DFT results

Task: estimate the HISS result for a Ge dangling bond (backed by three Ge) with added F near the interface of nitrided GeO2 on Ge(001) (0.9 Å into the Ge from interface 1) (remark: one site in one model; shallow levels aren't counted; a lower structure may be missing).
Answer: thermodynamically stable charge state across the entire band gap of Ge 0.00 e